Calculated properties

Within transition-state theory on r2SCAN+rVV10 (no better than guessing on published processes), the initial uptake of tricarbonyl(trimethylenemethane)ruthenium after the inhibitor aniline (100 Pa; a layer with a one-molecule gap in each cell wherever it stays) on bare Ru(0001) versus amorphous SiO2 with 4.1 F per nm² (precursor at 10 Pa) (remark: this method missed its lab check on sticking probabilities; first steps on ideal surfaces, not a film's selectivity; one patch of a glass that a learned potential made; the slab has a lower form; this approach missed its lab check on selectivity; uptake on Ru(0001) may be too high; uptake on fluorinated SiO2 may be too low) is found to have a log10 of the uptake rate on Ru(0001) over that on fluorinated SiO2 (150 °C) of 21.4, a log10 of the uptake rate on Ru(0001) over that on fluorinated SiO2 (250 °C) of 18.0 and a log10 of the uptake rate on Ru(0001) over that on fluorinated SiO2 (350 °C) of 15.7.